Computed values

formula  symmetry  system  theory  remark  result
amorphous gallium-zinc oxide (1:5 Ga:Zn)  -  O atom (bonded to 1 Ga and 2 Zn; 3.94 Å from the defect) at an O vacancy holding one H (charge +1; as H on metal; the missing O was bonded to 1 Ga and 2 Zn; nearest metals Ga at 1.9 Å, Zn at 2.0 Å, Zn at 2.6 Å, Zn at 2.8 Å and Zn at 2.9 Å)  LAK on r2SCAN geometries  such values missed their lab check; a learned potential made the glass; includes a lasting rearrangement of the glass  ¹⁷O quadrupole coupling C_Q (eQV_zz/h) 4.48 MHz
InGaZnO₄ (IGZO)  #10  In_{Ga}, Ga and Zn ordered in rows, charge 0, atom: O with 4 In at 2.08 to 2.22 Å, 2.1 Å from the defect  r2SCAN ΔSCF  such values missed their lab check  O 1s core-level shift relative to the same site in the perfect crystal 0.07 eV; O 1s core-level binding energy shift relative to the average over O sites in the perfect crystal -0.03 eV; initial-state contribution to the O 1s core-level shift relative to the same site in the perfect crystal 0.11 eV; final-state term of the O 1s CLS (referenced to the equivalent site in the defect-free bulk) -0.04 eV
the gas-phase ion-pair formation e⁻ + ZnEtF → ZnEt⁺ + F⁻ + e⁻  -  -  CCSD(T)//ωB97X-D3(BJ)  not checked against measurements  reaction threshold energy from thermochemistry at 0 K 9.20 eV
Al(CH₃CH(CH₂)CH₃)3Br on Al-terminated γ-TiAl(110)  -  -  rev-vdW-DF2  -  shortest Br-Al distance (adsorbate Br, surface Al) 2.50 Å; d(Al–Br) in the adsorbate 2.61 Å; longest aluminum-carbon bond length in the adsorbate 2.04 Å; max. C-C bond length (adsorbate) 1.54 Å
zinc-blende Ge₀.₅Si₀.₅  -  Niᵢ, ordered structure, neutral charge state, defect concentration 1×10²⁰ cm⁻³  HSE06 (partly with r2SCAN force constants) + T-matrix and Boltzmann transport  the same calculation in r2SCAN missed its lab check; the real, disordered material conducts heat much less well; rough, as an atom is too loosely held to be harmonic  κ_L (300 K, massless defect, IFC perturbation only) 89.3 W/m·K
an isolated pair of neutral Al and K atoms  -  lowest electronic state found, classical scattering by the repulsive part of the potential, by centre-of-mass energy  scalar-relativistic r2SCAN  not checked against measurements  diffusion cross-section Q⁽¹⁾ at E = 100 eV 3.36 Å²; diffusion cross-section Q⁽¹⁾ at E = 300 eV 1.72 Å²; diffusion cross-section Q⁽¹⁾ at E = 1000 eV 0.749 Å²; diffusion cross-section Q⁽¹⁾ at E = 3000 eV 0.315 Å²
bare In0.5Ga0.5As(110)  -  etch step *AsH2 + *AsH → *As + AsH3(g) (AsH3 forming from AsH2 and a neighbouring AsH; once the site has reacted with 3 HF), 1.46 nm² cell  ωB97M-V//r2SCAN+rVV10  not checked against measurements; a better way to the gas may need less; the alloy is an ordered stand-in  product desorption energy 0.94 eV
the aqueous cleavage of the Si-O bond of SiF3-OSiH3 (a cluster model of SiO2) by water (helped by H2SO4)  -  3 further explicit waters, etchant at 1 mol/L, its parts already together, associative path  LC-ωPBE-D3(BJ)/SMD//B3LYP-D4  this method missed its lab check; no saddle was found, so a constrained structure stands in for it  G_rel of the 4th TS (Si–O bond-breaking step, 25 °C, separated reactants as reference) 47.0 kJ/mol
beta-Ga2O3  C2/m  F on O's site next to a vacancy of Ga, charge 0, spin 1, on the Ga site with 4 O at a mean 1.84 Å and the O site with 3 Ga at a mean 1.91 Å, about C1 symmetry, nucleus: F with 2 Ga at 1.95 to 1.97 Å, part of the defect, 6.33 Å from the atom with the most spin  DD-PBE0 on HSE06 geometries  -  ¹⁹F isotropic hyperfine interaction A_iso -0.08 MHz; axial component b of the fluorine-19 hyperfine interaction (A∥ = a_iso + 2b) 1.21 MHz; spin density integrated over the atom's Voronoi cell 0.001 electrons
a-InGaZnO (In:Ga:Zn = 3:1:2)  -  O atom (bonded to 2 In and 2 Zn; 3.30 Å from the defect) at an O vacancy (charge +2; the missing O was bonded to 1 In, 1 Ga and 2 Zn; nearest metals Zn at 2.0 Å, Zn at 2.3 Å, In at 2.6 Å, Ga at 2.6 Å and In at 3.3 Å)  r2SCAN  such values missed their lab check; a learned potential made the glass; the sign means little, as η is near 1  ¹⁷O quadrupole coupling C_Q (eQV_zz/h) 1.23 MHz; quadrupolar asymmetry 0.90
monoclinic ZrO2  P21/c  interstitial Si  r2SCAN  -  shortest Si–O separation, defect charge +4 1.71 Å; shortest Si–O separation, defect charge +2 1.67 Å; shortest Si–O separation, defect charge 0 1.79 Å
adsorbate-free GaN(10-10)  -  reaction Ge (adatom) + Ga (top layer) → Ge (top layer) + Ga (adatom) (an adatom's exchange into the top layer), 1.32 nm² slab cell  transition-state theory on RPBE//r2SCAN+rVV10  not checked against measurements  common logarithm of the reaction rate constant over the barrier (s⁻¹) at T = 700 °C 6.9; common logarithm of the reaction rate constant over the barrier (s⁻¹) at T = 900 °C 7.9; common logarithm of the reaction rate constant over the barrier (s⁻¹) at T = 1100 °C 8.6
a-Ta₂O₅ (4.7 OH/nm²)  -  reaction C5H7O2* + H* → Hacac at a full inhibitor layer of acetylacetone (enol) (bound by Hacac + OH* → C5H7O2* + H2O; 3.1 per nm²), lateral cell area: 1.27 nm²  r2SCAN+rVV10  this method missed its lab check on layers' densities and losses; one patch of a glass that a learned potential made; other bonds change too; the gaseous product is hardly bound there; the slab has a lower form  reaction energy ΔE, products in the adsorbed state 1.16 eV
TiN (titanium nitride)  #225  Pt_{Ti}, Δμ_i ≤ 0 and vacancy E_f ≥ 0 as the only bounds on the rich limits, no limits from other compounds  PBEsol on r2SCAN geometries  not checked against measurements  E_sol(Pt), Ti-rich, μ_Pt = E_bulk(Pt) 6.52 eV; E_sol(Pt), N-rich, μ_Pt = E_bulk(Pt) 3.98 eV
wurtzite Al0.67Sc0.33N with La on 16.7% of the cation sites  -  (0001) film at +2% biaxial strain, one quasi-random Al24Sc16La8N48 cell  r2SCAN  not checked against measurements  static dielectric constant perpendicular to c at fixed strain 13.58; static dielectric constant parallel to c at constant strain, ε_∥^S 17.91
wurtzite zinc oxide  -  Bi_{Zn}, ground-state structure at each charge state q  DD-r2SCAN  not checked against measurements  (3+/2+) triple donor level above the valence band 0.37 eV; rate of change with pressure of E_T − E_V for the (+3/+2) level -33 meV/GPa; pressure coefficient of E_C − ε(+3/+2) 49 meV/GPa
gas-phase dissociative ionization e⁻ + MoCl2(PMe3)2 → MoCl2(PMe3)⁺ + PMe3 + 2 e⁻  -  -  B2GP-PLYP-D3(BJ)//ωB97X-D3(BJ)  not checked against measurements; a ground state's spin is unsure  reaction threshold energy from thermochemistry at 0 K 8.39 eV
bare Cu(111)  -  S atom (bonded to 2 H, and to Cu of the surface) of intact adsorbed H2S, coverage 1.14 per nm²  r2SCAN on r2SCAN+rVV10 geometries  -  net Bader charge of the sulfur atom in the ground state 0.07 e; q_Bader(S) with the core hole (hole charge included) -0.15 e; adsorbate Bader electron gain in the core-hole state (overstates charge transfer) 0.65
Si at the Σ7 (321)[-111] symmetric tilt grain boundary in bcc Mo  -  substituting for Mo, 5.38 solute atoms per nm²  r2SCAN + Landauer transport  this method missed its lab check on pure metals' clean boundaries; the solute changed the boundary's structure; may not be converged  RA_doped − RA_clean 0.452 fΩ m²; resistance-area product 1.22 fΩ m²; mean electron reflection probability 59.2 %; Landauer conductance divided by cross-sectional area 0.4858 ×10¹⁵ S/m²
tetragonal (P42/nmc) ZrO2 with Al on 6.25% of the cation sites, Ga on 6.25% of the cation sites and compensating vacancies on 3.12% of the O sites  -  stress-free, one quasi-random Zr28Al2Ga2O62 cell  HSE06  not checked against measurements; the tetragonal cell is distorted, and is tetragonal only on average  smallest pseudocubic lattice constant 5.047 Å; middle pseudocubic lattice parameter 5.070 Å; longest pseudocubic lattice constant 5.180 Å
reaction Ir(MeCp)(cod)* + O* → Ir(MeCp)* + cyclo[CH(O)CH2CH2CHCHCH2CH2CH]* on Ir(211)  -  cod: 1,5-cyclooctadiene  optB88-vdW//rev-vdW-DF2  this method puts whole depositions too far uphill  ΔE_r (each adsorbed species calculated separately) -0.55 eV
reaction Al(N(CH3)2)2Cl* → Al(N(CH3)2)Cl* + N(CH3)2* on Al-terminated θ-CuAl2(001)  -  -  rev-vdW-DF2  this method puts whole depositions too far uphill  ΔE_r (each adsorbed species calculated separately) 0.28 eV
isolated boron adatom on an unsupported 2H-WS₂ monolayer  -  -  r2SCAN+rVV10  the same atoms are lower as another defect; not checked against measurements  binding energy of the free neutral atom to the sheet (positive if bound) 2.07 eV
polar orthorhombic (Pca21) ZrO2 with Ca on 3.12% of the cation sites and compensating vacancies on 1.56% of the O sites  -  clamped to the polar phase's (111) plane at +3% biaxial strain, in its own lowest orientation, one quasi-random Zr31CaO63 cell  LDA  not checked against measurements  smallest pseudocubic lattice constant 5.084 Å; middle pseudocubic lattice parameter 5.092 Å; longest pseudocubic lattice constant 5.264 Å
gaseous Zn(OiPr)2  -  name: diisopropoxozinc  binary-encounter-Bethe (BEB) theory on Hartree-Fock orbitals with an ωB97M-V threshold  not checked against measurements  total cross section for ionization by electron impact at 10 eV 0.102 Å²; total cross section for ionization by electron impact at 12 eV 0.584 Å²; total cross section for ionization by electron impact at 15 eV 1.96 Å²; total cross section for ionization by electron impact at 20 eV 6.15 Å²; total cross section for ionization by electron impact at 30 eV 12.9 Å²; total cross section for ionization by electron impact at 50 eV 19.1 Å²
filled skutterudite LaRu₄P₁₂  -  cell and coordinates from the r²SCAN meta-GGA  LAK  -  ρ₀λ product (constant mean free path approximation) 52.3 ×10⁻¹⁶ Ω m²
hydrolysis of the Si–O bond of Si(CH₃)₃-OCH₂CH₃ in aqueous solution  -  direct pathway with no adduct intermediate, in pure water, 3 extra water molecules treated explicitly  ωB97M-V/SMD//B3LYP-D4  this method missed its lab check  in vacuo electronic energy contribution to the free energy of activation at 25 °C 112.4 kJ/mol; implicit solvation term in ΔG‡ (25 °C) -13.3 kJ/mol; zero-point vibrational energy (ZPVE) contribution to the Gibbs energy of activation at 25 °C -2.1 kJ/mol; thermal enthalpy term ΔH‡_therm of the Gibbs energy of activation at 25 °C -3.1 kJ/mol; entropic component of the activation free energy (−TΔS, 25 °C) 50.8 kJ/mol
interstitial O in amorphous In-Ga oxide (In:Ga = 1:1)  -  at a site where it rests at charge 0 as a peroxide ion, with O bonded to Ga at 1.89 Å, In at 2.21 Å, and O bonded to In at 2.15 Å, Ga at 2.27 Å, In at 2.37 Å, Fermi level at the conduction band minimum, against ½O2  r2SCAN  a learned potential made the glass; not checked against measurements, and a related check on crystals missed; one site in one model  defect formation energy, q = 0 1.23 eV; defect formation energy, q = -2 -0.30 eV
gaseous methylamine (MeNH2)  -  C atom (bonded to 3 H and N), one molecule in free space  RPBE ΔSCF on r2SCAN+rVV10 geometries  -  vacuum-referenced C 1s core-level binding energy calibrated against one experimental peak 291.57 eV; ΔBE(C 1s) vs. gas-phase CH₄ (reference C bonded to 4 H) 0.73 eV
wurtzite Al0.67Sc0.33N with Ca on 8.33% of the cation sites and Si on 8.33% of the cation sites  -  stress-free, one quasi-random Al24Sc16Si4Ca4N48 cell  LDA  -  static dielectric constant perpendicular to c at fixed strain 10.48; static dielectric constant parallel to c at constant strain, ε_∥^S 15.09
C  Fd-3m  F on C's site, charge +2, spin 1/2, about C3v symmetry, nucleus: C with 4 C at 1.53 to 1.57 Å, 2.31 Å from the atom with the most spin, mean of 3 alike  r2SCAN on HSE06 geometries  in a test radical the isotropic part was over 25% off the all-electron value  isotropic ¹³C hyperfine coupling constant 17.2 MHz; dipolar part of the ¹³C hyperfine interaction, (A∥ − A_iso)/2 1.54 MHz
gas-phase dissociative ionization e⁻ + SiMeI2 → SiI2⁺ + CH3 + 2 e⁻  -  -  CCSD(T)//ωB97X-D3(BJ)  not checked against measurements  reaction threshold energy from thermochemistry at 0 K 10.76 eV